First-principles data

The reaction C2F3O2* + H2O → CF3COOH + OH* at a full inhibitor layer of CF3COOH (bound by CF3COOH → C2O2F3* + ½ H2; 6.3 per nm²) on bare Ru(0001) (1.57 nm² cell, gas at 10 Pa) was studied in transition-state theory on r2SCAN+rVV10 (remark: this method missed its lab check on layers' densities and losses; the loss may only thin the layer), where its log10(net TOF / s⁻¹) at 150 °C, without competing reactions equals -1.1, its log10(net TOF / s⁻¹) at 250 °C, without competing reactions equals 0.8, its log10(net TOF / s⁻¹) at 350 °C, without competing reactions equals 0.8 and its log10(net TOF / s⁻¹) at 450 °C, without competing reactions equals 0.7. Within transition-state theory on r2SCAN+rVV10, the reaction Ru(acac)2(CO)2 → C12H13O6Ru* + H* (by C-H scission, with the H going to the surface's N; Ru(acac)2(CO)2 = bis(acetylacetonato)dicarbonylruthenium) at a full inhibitor layer of butanethiol (bound by BuSH → C4H9S* + ½ H2; 5.6 per nm²), less one molecule per cell, on bare TiN(100) (1.78 nm² cell, gas at 10 Pa) (remark: not checked against measurements; from a constrained structure, not a true saddle; its electronic state is in doubt; the final products' energy is unknown; the reference layer relaxed to a lower form; with estimated vibrations) is found to have a log10(net TOF / s⁻¹) at 150 °C, without competing reactions of -53.0, a log10(net TOF / s⁻¹) at 250 °C, without competing reactions of -43.9 and a log10(net TOF / s⁻¹) at 350 °C, without competing reactions of -37.7. Within transition-state theory on optB88-vdW//r2SCAN+rVV10, the reaction Mo(MeCp)(CO)2(NO) → O* + C8H7MoNO2* (Mo(MeCp)(CO)2(NO) = dicarbonyl(methylcyclopentadienyl)(nitrosyl)molybdenum) at a full inhibitor layer of butanethiol (bound by BuSH → C4H9S* + ½ H2; 6.1 per nm²) on bare W(110) slab (in-plane cell area 1.48 nm², pressure of the gas 10 Pa) (remark: not checked against measurements; a structure isn't fully relaxed; from a constrained structure, not a true saddle; the final products' energy is unknown; the inhibitors move aside, over an unknown barrier; with estimated vibrations) is found to have a log10(net TOF / s⁻¹) at 150 °C, without competing reactions of -58.8, a log10(net TOF / s⁻¹) at 250 °C, without competing reactions of -48.6 and a log10(net TOF / s⁻¹) at 350 °C, without competing reactions of -41.6. The reaction O-H* + GaCl3 → O-GaCl2* + HCl on OH-terminated amorphous HfO2 (6.7 OH nm⁻²) (in-plane cell area 1.19 nm², pressure of the gas 10 Pa) was studied in transition-state theory on rev-vdW-DF2//r2SCAN+rVV10 (remark: this method missed its lab check on sticking probabilities; a by-product's leaving isn't counted; a lower path may exist; an upper limit; includes a surface proton's move; one patch of a glass that a learned potential made; the adsorbed product is no minimum; the products lie above the transition state; the saddle covers only an earlier part of the step; with estimated vibrations), where its log10(net TOF / s⁻¹) at 150 °C, without competing reactions equals -1.5, its log10(net TOF / s⁻¹) at 250 °C, without competing reactions equals 1.1, its log10(net TOF / s⁻¹) at 350 °C, without competing reactions equals 2.9 and its log10(net TOF / s⁻¹) at 450 °C, without competing reactions equals 3.8. The reaction F* + Hf(MeCp)2Me(OMe) → OMe* + Hf(MeCp)2MeF (Hf(MeCp)2Me(OMe) = methoxo(methyl)bis(methylcyclopentadienyl)hafnium) on amorphous SiO2 with 4.1 F per nm² (1.45 nm² cell, gas at 10 Pa) was studied in transition-state theory on ωB97M-V//r2SCAN+rVV10 (remark: r2SCAN+rVV10 missed its lab check on sticking probabilities; a higher saddle may lie on the way; an unconfirmed saddle; from a constrained structure, not a true saddle; one patch of a glass that a learned potential made; the adsorbed molecule has a nearly broken bond; the slab has a lower form), where its log10(net TOF / s⁻¹) at 150 °C, without competing reactions equals -1.5, its log10(net TOF / s⁻¹) at 250 °C, without competing reactions equals -2.1, its log10(net TOF / s⁻¹) at 350 °C, without competing reactions equals -2.5 and its log10(net TOF / s⁻¹) at 450 °C, without competing reactions equals -2.8. The reaction Ru(PhEt)(Et-chd) → Ru(Et-chd)* + PhEt* (Ru(PhEt)(Et-chd) = (1-ethyl-1,4-cyclohexadiene)(ethylbenzene)ruthenium) on bare Cu(111) (1.48 nm² cell, gas at 10 Pa) was studied in transition-state theory on r2SCAN+rVV10 (remark: this method missed its lab check on sticking probabilities; a by-product's leaving isn't counted; the product can fall back, so it assumes a further step that takes 1 s; the saddle may be that of another motion), where its log10(net TOF / s⁻¹) at 150 °C, without competing reactions equals 2.8, its log10(net TOF / s⁻¹) at 250 °C, without competing reactions equals 2.7, its log10(net TOF / s⁻¹) at 350 °C, without competing reactions equals 0.5 and its log10(net TOF / s⁻¹) at 450 °C, without competing reactions equals -1.2. Within transition-state theory on rev-vdW-DF2//r2SCAN+rVV10, the reaction O-H* + MoF6 → O-MoF5* + HF at a full inhibitor layer of ethanol (bound by EtOH + OH* → C2H5O* + H2O; 5.4 per nm²) on amorphous Al2O3 with 7.2 OH per nm² (1.11 nm² cell, gas at 10 Pa) (remark: not checked against measurements; from a constrained structure, not a true saddle; one patch of a glass that a learned potential made; the slab has a lower form; with estimated vibrations) is found to have a log10(net TOF / s⁻¹) at 250 °C, without competing reactions of -3.7, a log10(net TOF / s⁻¹) at 400 °C, without competing reactions of -3.1 and a log10(net TOF / s⁻¹) at 550 °C, without competing reactions of -2.6.